Calculated properties

NiAl(110) surface carrying 1.1 Cl atoms per nm² on its terrace, etch step *AlCl + *Cl → AlCl2(g) (the Al is an adatom, and takes Cl from the terrace), periodic surface cell, 0.92 nm² in area
functional: r²SCAN+rVV10
r(Al-Cl) at the TS, bond formed: 2.92 angstrom
Al-Cl separation at the saddle point (bond broken in the reaction): 3.26 angstrom
Ni–Cl distance at the saddle point, shorter of two bonds broken by the reaction: 2.58 angstrom
r‡(Ni-Cl), longer of two cleaved bonds: 4.48 angstrom
lower bound on ν‡, the imaginary frequency at the saddle point: 97 cm^-1

RuAl(110) with 6.0 Cl per nm² on its terrace, etch step *AlCl + *Cl → AlCl2(g) (the Al is an adatom, and takes Cl from the terrace), 1.00 nm² cell
functional: r²SCAN+rVV10
remark: its electronic state is in doubt; r2SCAN+rVV10's magnetism here may be an artefact
r(Al-Cl) at the TS, bond formed: 2.50 angstrom
Al-Cl separation at the saddle point (bond broken in the reaction): 2.75 angstrom
Ru-Cl separation at the saddle point (bond broken in the reaction): 3.07 angstrom
lower bound on ν‡, the imaginary frequency at the saddle point: 96 cm^-1